DFT results

PW6B95-D3(BJ)//ωB97X-D3(BJ) run on ligand-exchange pathway from HfH2(CH3O)2 + SiH4 to HfH3(CH3O) + SiH3OCH3 in the gas phase (remark: not checked against measurements; the saddle lies below the separated products) finished: activation enthalpy at 298 K (from separated reactants, singlet path) = 53.3 kJ/mol
PW6B95-D3(BJ)//ωB97X-D3(BJ) run on gaseous RhO(Me-amd)(CO)2, Me-amd: N,N'-dimethylacetamidinate (remark: a species has a lower, rearranged form) finished: energy of the triplet relative to the singlet = 8.4 kJ/mol
hybrid DFT (HSE06) run on C on O's site with added H near the interface of amorphous Al2O3 on β-Ga2O3(-201), at a depth of 0.8 Å inside the β-Ga2O3, measured from interface 1 (remark: one site in one model; the passivant doesn't stay bonded at the defect; the defect moves or rebonds away from this site; this method missed its lab check) finished: isotropic Ga-69 hyperfine coupling of the atom with the most spin (charge state +6) = 1763.6 MHz
r2SCAN+rVV10 run on WF6 on fluorinated MgO(111) exposing 13.1 bridging F per 100 Å², coverage 1.09 × 10¹⁴ cm⁻², molecular state (remark: not checked against measurements) finished: adsorption energy (negative if bound) = -0.29 eV
rev-vdW-DF2 run on bare Ta(110) surface, ordered monolayer of the thiol C11H22S (R-SH → RS* + ½ H2, R = undec-10-enyl), 3.72 × 10¹⁴ molecules/cm², 2 per cell (remark: this kind of calculation missed its lab check; such changes were mostly too negative) finished: change in work function on coating = -1.89 eV
PBE0-D3(BJ)//ωB97X-D3(BJ) run on gas-phase dissociative electron attachment e⁻ + Sc(vinyl)3 → Sc(vinyl)2 + C2H3⁻ (remark: not checked against measurements) finished: thermochemical threshold energy at 0 K = 2.94 eV
DFT (r2SCAN) run on La-doped Σ7 (321)[-111] symmetric tilt grain boundary in bcc Mo, solute on the Mo site 2.0 Å away from the interface plane, boundary area of 0.93 nm² per solute atom (remark: this method missed its lab check) finished: segregation energy from a substitutional site in bulk Mo (negative if bound) = -0.99 eV
HSE06 ΔSCF on r2SCAN geometries run on diamond-cubic Ge (Fd-3m, no. 227), nitrogen at a substitutional site neighboring antimony at a substitutional site, at the measured lattice, charge 0, atom: Ge with 1 N at 1.94 Å and 3 Ge at 2.44 to 2.53 Å, 1.9 Å from the defect (remark: such values missed their lab check; one k-point can split like atoms by about 0.3 eV) finished: core-level Ge 2p binding-energy shift (relative to the perfect crystal) = 0.48 eV
HISS + transition-state theory with r2SCAN prefactors run on H at an interstitial site in amorphous In-Ga oxide (In:Ga = 1:1 at. ratio), 180-atom cell, configuration 2 (remark: a learned potential made the glass; the activation energy is too high, to judge by measurements) finished: log10 of the diffusivity's Arrhenius prefactor in cm²/s (charge +1, 100 to 400 °C) = -1.0
DFT (r2SCAN) run on RuSi (Pm-3m), Br migration by the interstitial mechanism, on the way Br takes a site of Si and pushes that atom out, at the highest saddle for diffusion in three dimensions, Br next to 3 Si and 6 Ru, host Si displaced off the lattice sites finished: vibrational energy ħω of Br in the fixed host (lowest of three modes) = 22 meV, vibrational energy ħω of Br in the fixed host (middle of three modes) = 24 meV, vibrational energy ħω of Br in the fixed host (highest of three modes) = 30 meV
hybrid DFT (HSE06) run on ordered Hf0.5Zr0.5O2 (Pc, no. 7), substitutional silicon on the hafnium site neighboring substitutional tungsten on the hafnium site, polar orthorhombic phase, Hf and Zr in alternate (001) planes, charge +1, spin 1/2, about C1 symmetry, nucleus: Zr with 7 O at 2.05 to 2.26 Å, 3.38 Å from the atom with the most spin (remark: not checked against measurements) finished: quadrupole coupling eQVzz/h of ⁹¹Zr = -21.0 MHz, field-gradient asymmetry η = 0.86
rev-vdW-DF2 run on reaction Ir(MeCp)(cod)* + O* → Ir(cyclo[CCH2CH2CHCHCH2CH2CH])(MeCp)* + OH* on Ir(100), cod: 1,5-cyclooctadiene (remark: this method missed its lab check; a lower path, on which other bonds change too, may exist) finished: activation barrier from the separately adsorbed reactants = 0.68 eV